DFT results

| Formula | Symmetry | Functional | Result |
|---|---|---|---|
| Ti6C5O | C2/m | DFT-r2SCAN | average Ti Bader charge 1.80 e; average C Bader charge -1.88 e; average O Bader charge -1.42 e |
| Hf$_{2}$Si | P-62m | DFT-r2SCAN | mean imaginary part of the interband dielectric function from 800 to 2500 nm 26 |
| Hf2ZrIr | Cmcm | DFT-r2SCAN | DOS at the Fermi level 1.23 per eV per atom |
| Nb$_{6}$GaGe | Pm-3 | DFT-r2SCAN | electron occupation of the 4s subshell per germanium atom 1.2; barycentre of the filled part of the Ge 4s band referenced to the Fermi energy -9.34 eV; electron occupation of the 4p subshell per germanium atom 2.9; barycentre of the filled part of the Ge 4p band referenced to the Fermi energy -3.39 eV |
| YScAgGa | F-43m | DFT-r2SCAN | Im ε$_{inter}$ at ħω = 0.5 eV 44; Im ε$_{inter}$ at ħω = 0.75 eV 42; Im ε$_{inter}$ at ħω = 1 eV 21; Im ε$_{inter}$ at ħω = 1.25 eV 17; Im ε$_{inter}$ at ħω = 1.5 eV 23; Im ε$_{inter}$ at ħω = 2 eV 14 |
| CoSn4 | Fdd2 | DFT-r2SCAN | cobalt 3d density of states at the Fermi energy per eV per cobalt atom 0.76; tin 5s density of states at the Fermi energy per eV per tin atom 0.050; tin 5p density of states at the Fermi energy per eV per tin atom 0.36 |
| Cs2TiIBr5 | I4mm | r2SCAN+rVV10 shifted to the HSE06 gap | RI (long-wavelength limit) 2.08; high-frequency dielectric constant 4.31; refractive index at a wavelength of 589 nm 2.36; optical birefringence (λ → ∞) 0.050; birefringence (λ = 589 nm) 0.176; E$_{onset}$ (direct absorption, α = 1/μm) 2.22 eV |
| Sr6In2P | P21/c | DFT-r2SCAN | saturation magnetization 0.028 T; Fermi-level spin polarization 66 % |
| SnGe2Se6 | C2/c | r2SCAN+rVV10 | VB1–VB2 splitting 0.01 eV |
| Sc$_{3}$InO | Cm | DFT-r2SCAN | cell volume per atom 19.0 Å³/atom |
| Nb3Rh2Au | P4/mmm | DFT-r2SCAN | principal EFG component V$_{zz}$ at the Rh site 1.92 ×10²¹ V/m²; EFG asymmetry parameter η at the Rh site 0.00 |
| BaMgZn2Si2 | P-3m1 | DFT-r2SCAN | unscreened free-electron (Drude) plasma energy 2.34 eV; unscreened plasma energy (minimum over polarisation directions) 2.09 eV; energy of the lowest-lying plasmon 12.03 eV; α$_{s}$ (opaque sample) 52 %; T$_{lum}$ (film thickness 10 nm) 18 %; width of the photon-energy range with hyperbolic dispersion 0.00 eV |
| KBaEuWO$_{6}$ | F-43m | DFT-r2SCAN | saturation magnetization 0.47 T |
| GdNiGeSi | Cmcm | DFT-r2SCAN | magnitude of the Ni quadrupole coupling constant 2.61 MHz; highest nuclear quadrupole resonance frequency of nickel 1.31 MHz; principal EFG component V$_{zz}$ at the Ge site 6.63 ×10²¹ V/m²; EFG asymmetry parameter η at the Ge site 0.35; magnitude of the Ge quadrupole coupling constant 31.4 MHz; highest nuclear quadrupole resonance frequency of germanium 5.19 MHz |
| Ni$_{3}$PS | P2$_{1}$/m | DFT-r2SCAN | T$_{lum}$ (film thickness 10 nm) 38 %; width of the photon-energy range with hyperbolic dispersion 0.00 eV; mean imaginary part of the interband dielectric function from 800 to 2500 nm 34 |
| BaHgMnBr$_{4}$ | P2$_{1}$/m | r2SCAN+U+rVV10 | formation enthalpy -1.51 eV atom⁻¹ |